As2In6NPSb2 (Cm), [100], [010] shear strain component = +3.6% by PET-OMat-S (machine-learned potential) => E(ε) − E(0) 3.362 meV/atom, shear stress 1.065 GPa